Calculated properties

Crystal & Space group & Functional & Remark & Formation energy [eV per atom] \\
\hline
HgCd$_4$SSe$_4$ & R3m & PET-MAD-S 1.6 (machine-learned potential) & - & -0.67 \\
NiAl$_2$ & Fm$\bar{3}$m & PET-OMat-S (machine-learned potential) & - & -0.44 \\
ScHfIn$_4$ & F$\bar{4}$3m & LAK & doubtful: it includes the strain energy of another functional's geometry & 0.00 \\
C$_{20}$H$_{10}$N$_4$Se$_2$ & P$\bar{1}$ & r²SCAN+D3(BJ) & doubtful: it includes the strain energy of another functional's geometry & 0.08 \\
Sn$_5$Se$_4$Te & I4/mmm & DFT (r2SCAN) & - & -0.36 \\
PbCrF$_6$ & I4/m & DFT (r2SCAN) & doubtful & -2.68 \\
IrAgCu$_2$Co$_4$ & P3m1 & DFT (r2SCAN) & - & 0.30 \\
Y$_2$NiZn & P4/mmm & SevenNet-l3i5 (machine-learned potential) & - & -0.39 \\
Li$_2$HPS$_4$ & P1 & MACE-MPA-0 (machine-learned potential) & - & -0.67 \\
WNbS$_4$ & P$\bar{6}$m2 & r²SCAN+D3(BJ) & - & -1.11 \\
TiInF$_6$ & R$\bar{3}$m & hybrid DFT (HSE06) & - & -2.89 \\
Cd$_3$Mg$_2$Se$_5$ & Imm2 & PET-OMAD-S (machine-learned potential) & - & -0.82 \\
TiCoIrAl & P4222 & DFT (LDA) & doubtful: it includes the strain energy of another functional's geometry & -0.76 \\
Ru$_3$AgCu$_4$ & P2/m & DFT (r2SCAN) & doubtful: it includes the strain energy of another functional's geometry & 0.34 \\
YTaIr$_2$Sb$_2$ & Pmn2$_1$ & BLYP & doubtful: it includes the strain energy of another functional's geometry & -0.73 \\
TaNb & Pmm2 & BEEF-vdW & - & 0.00 \\
CaVB$_3$O$_7$ & Cmme & PBE+U & - & -2.95 \\
RbHf$_2$Cl$_6$ & P$\bar{3}$1m & DFT (r2SCAN) & - & -1.80 \\
SnGe3STeSe2 & Aem2, No. 39 & DFT (r2SCAN) & doubtful: it includes the strain energy of another functional's geometry & -0.15 \\
SnGe$_2$S$_3$ & P2$_1$/m & vdW-DF-C09 & doubtful: it includes the strain energy of another functional's geometry & -0.46 \\
ZrIrSi & Pnma & TM & doubtful: it includes the strain energy of another functional's geometry & -1.21 \\
BaVS$_2$H & P4/mmm & N12 & doubtful: it includes the strain energy of another functional's geometry & -0.91 \\
KAs$_4$N$_3$O$_6$ & P6/mmm & SOGGA & doubtful: it includes the strain energy of another functional's geometry & -0.96 \\
RbNaGeF$_6$ & P312 & DFT (r2SCAN) & - & -2.96 \\